Formula & System & Method & Bond-breaking Nb···F distance [Å] & Mayer bond order for the Nb-F bond being cleaved & Bond-breaking Zn···C distance [Å] & Mayer bond order for the Zn-C bond being cleaved & Nb···C separation in the nascent bond [Å] & MBO of the forming Nb–C bond \\
\hline
transition state for the gas-phase ligand-exchange reaction Nb(C2H5)F4 + Zn(C2H5)2 → Nb(C2H5)2F3 + Zn(C2H5)F & singlet pathway & ωB97X-D3(BJ) & 1.98 & 0.63 & 2.08 & 0.56 & 2.51 & 0.49 \\